Ba2MgAg3Sn4 (C222), As substituting for Sn (site 1 of 3), 1 in 12 by r2SCAN => lattice constant a 6.726 Å, lattice constant b 6.763 Å, lattice constant c 11.92 Å, mean distance from the doped site to its 4 nearest neighbours 2.786 Å, change in volume per atom -0.733 %
ClHf₂Pd₂Te₇ (Cm), far pair by r2SCAN+rVV10+SOC (remark: doubtful: it includes the strain energy of another functional's geometry) => interaction energy of the pair (negative for attraction) -0.464 eV
Cu₄Y (I4/mmm), (001)-oriented surface, 6.7 Å film by r2SCAN+D3(BJ)-ATM => work function 3.51 eV
Ba₄Mg₅Y (P4/mmm), (110)-oriented surface, 5.8 Å film by r2SCAN => calculated band gap 0.00 eV
AlNZr₆ (R-3) by PET-OMAD-S (machine-learned potential) => volume 19.3 Å³/atom
In₂PSb (P3m1) by HSE12 => density of states within about 0.4 eV of the Fermi level 0.032 states/eV per atom
N₃Y₂Zr₂ (P-1) by HSE06 => density of states within about 0.4 eV of the Fermi level 0.298 states/eV per atom
ScCr2AlS6 (R3), Cd substituting for Al, 1 in 4 by BEEF-vdW => net spin moment of the cell 23 μB, largest spin moment on one atom 2.884 μB
CaCoS2O8 (C2/m), neutral H interstitial, 36-atom cell by r2SCAN0 => calculated gap between filled and empty levels 1.582 eV, net spin moment of the cell 8 μB, largest spin moment on one atom 2.749 μB
Ti2Sn (P63/mmc), Bi substituting for Ti (11-fold site), 1 in 24 by r2SCAN => substitution energy 3.21 eV
I₂Se₂Zr (C2/m) by HSE03+SOC => calculated smallest direct gap 1.678 eV
F₆FrRu (R-3m) by PBEsol (remark: doubtful) => hole mass (harmonic mean over directions) 8.934 m_e
CuIr₄ (I4/m), (101)-oriented surface, 9.6 Å film by r2SCAN => surface energy 2.96 J/m2
Ag₈LaZn₄ (I4/mmm) by HSE06 => density of states within about 0.4 eV of the Fermi level 0.348 states/eV per atom
Ba3Cu2O5 (Immm), (010) surface, 6.1 Å film by r2SCAN => surface energy 0.81 J/m2
K2Li2RhO4 (C2/m), F substituting for O (3-fold site), 1 in 16 by r2SCAN+D3(BJ) => calculated widest gap near the Fermi level 0.588 eV, calculated gap between filled and empty levels 0.036 eV